Computed values

Compound; Space group; Case; Functional; Result
HfZr2Cu; P4/mmm; neutral Zr interstitial, 32-atom cell, from the pure elements; SevenNet-l3i5 (machine-learned potential); formation energy 3.08 eV
Ti3Ir4In; No. 123; -; LDA; density of states within about 0.4 eV of the Fermi level 0.681 states/eV per atom